RPBE at r2SCAN's lattice run on α-quartz SiO2 [P3221], C on Si's site next to interstitial Li, charge +1, C2 symmetry, local vibrational mode: the 2nd highest of 3, in a phonon gap (remark: its lab check passed, but had no case like this) finished: wave number within the harmonic approximation = 904 cm^-1
LAK on r2SCAN geometries run on amorphous InGaZnO₄ quenched at 270 K/ps, O atom (bonded to 2 In and 2 Zn; 2.97 Å from the defect) at an O vacancy holding two H (charge 0; as two H on metals; the missing O was bonded to 2 In and 1 Ga; nearest metals Ga at 1.8 Å, In at 2.3 Å, Zn at 2.8 Å, In at 2.9 Å and Zn at 3.5 Å) (remark: such values missed their lab check; a learned potential made the glass; includes a lasting rearrangement of the glass) finished: ¹⁷O quadrupole coupling C_Q (eQV_zz/h) = -1.79 MHz
rev-vdW-DF2//r2SCAN+rVV10 run on bare buckled-dimer Si(100), p(2×2) cell, following chlorine adsorption to 5.1 × 10¹⁴ cm⁻², removal of one surface atom as SiCl2(g), 1.18 nm² cell (remark: not checked against measurements; an upper bound) finished: E_removal (easiest site found, any ligands from the surface) = 4.73 eV
harmonic transition-state theory on optB88-vdW//rev-vdW-DF2 run on dissociation of Al(N(CH₃)₂)F* into Al(N(CH₃)₂)* and F* on Al/Ir-terminated IrAl(110) (remark: the same calculation in rev-vdW-DF2 missed its lab check on barriers) finished: decadic logarithm of the forward rate coefficient in s⁻¹ at 200 °C = 0.6, decadic logarithm of the forward rate coefficient in s⁻¹ at 300 °C = 2.9, decadic logarithm of the forward rate coefficient in s⁻¹ at 400 °C = 4.6, common logarithm of the rate constant of the back reaction in s⁻¹ per site, at 300 °C and unit coverages = 11.9
DFT-HSE06 run on monoclinic HfO₂ [#14], Niᵢ, charge +1, spin 1/2, about Ci symmetry, nucleus: Hf with 7 O at 2.08 to 2.24 Å and 1 Ni at 2.48 Å, 2.48 Å from the atom with the most spin, mean of 2 alike finished: integrated spin magnetization in the atom's Voronoi volume = -0.013 electrons, integrated p spin density inside the atomic PAW sphere = -0.001 electrons, d-orbital spin population in the atom's PAW sphere = -0.011 electrons
r2SCAN+rVV10//rev-vdW-DF2 run on H₂_ads → 2 H_ads on Ru(0001) (C₂H₅ precoverage = 5.9 nm⁻²), 1.02 nm² cell (remark: the same calculation in rev-vdW-DF2 missed its lab check on clean surfaces' barriers; a stray imaginary mode, so a lower structure may lie near; an adsorbed state may be short-lived; getting through the layer probably has a higher barrier; no saddle, as the path falls straight to the products; the top lies below the separated reactants or products) finished: maximum energy along the proposed reaction path, relative to the adsorbed reactant = -0.19 eV
HISS + transition-state theory with a kT/h prefactor run on an O vacancy near the interface of amorphous Al2O3 on amorphous InGaZnO4, 1.6 Å into the amorphous InGaZnO4 from interface 2, total charge +2, reaction: H in the O vacancy + H on a nearby anion → the vacancy + H2 (remark: one path at one site in one model; the reactants have a lower arrangement; not checked against measurements) finished: log10 kf (kf in s⁻¹, ZPE-corrected) at 125 °C = -3.8, log10 kf (kf in s⁻¹, ZPE-corrected) at 400 °C = 3.2
DFT-HSE06 run on α-Si3N4 [P31c], Cd on Si's site, on the 6c site with 4 N neighbours at a mean 1.73 Å (remark: this charge state isn't settled) finished: minimum Cd–N interatomic distance in charge state +2 = 2.21 Å, off-centre displacement of the Cd atom at charge +2 = 2.58 Å, minimum Cd–N interatomic distance in charge state 0 = 2.03 Å, off-centre displacement of the Cd atom at charge 0 = 0.07 Å, minimum Cd–N interatomic distance in charge state -1 = 2.04 Å, off-centre displacement of the Cd atom at charge -1 = 0.06 Å
r2SCAN+rVV10 run on polar orthorhombic (Pca21) ZrO₂, (011) film at +2% biaxial strain, single domain, axis 1 the long one and 3 along the polarization as counted from fluorite (remark: not checked against measurements) finished: stiffness coefficient C44 = 84 GPa, stiffness coefficient C55 = 71 GPa, stiffness coefficient C66 = 111 GPa
r2SCAN+rVV10 run on (0001) surface of fluorinated α-Al₂O₃, 10.2 F atoms/nm², reaction Al(acac)* + F* + Sn(acac)2(g) → Al(acac)2* + SnF(acac)(g) at a top Al atom (originally bonded to 3 F and 3 O), in a rebuilt form of the surface, 1.37 nm² cell (remark: not checked against measurements; crowded by its periodic images; the starting site has a lower form; the surface has many rebuilt forms, and lower ones may exist) finished: energy of reaction for ligand uptake = -0.79 eV
RPBE//rev-vdW-DF2 run on CH₃C* on W(110) (remark: the same calculation in rev-vdW-DF2 missed its lab check) finished: formation energy referenced to gas-phase CH₄ and H₂ = 1.04 eV
B3LYP-D4/C-PCM run on the second transition state in the aqueous cleavage of the Si-O bond of Si(CH3)2-O in the ring Si(CH3)2O(SiH2O)2 (a cluster model of a low-k organosilicate) by F⁻, 3 further explicit waters, etchant at 1 mol/L, associative path; at this point: Si-O breaks finished: Si–O distance to the leaving group = 2.149 Å, magnitude of the imaginary wavenumber = 76 cm^-1
harmonic transition-state theory on rev-vdW-DF2 run on reaction Mo(C6H6)* + O* → Mo* + cyclo[CH(O)CHCHCHCHCH]* on Mo(321) (remark: this method missed its lab check on barriers; the barrier may be far too high, as the path may not begin at the reactant's lowest pose; only an estimate, as no saddle converged) finished: log10 of the forward reaction rate per site in s⁻¹ at unit coverages and 200 °C = -14.4, log10 of the forward reaction rate per site in s⁻¹ at unit coverages and 300 °C = -9.5, log10 of the forward reaction rate per site in s⁻¹ at unit coverages and 400 °C = -6.1, common logarithm of the rate constant of the back reaction in s⁻¹ per site, at 300 °C and unit coverages = 6.3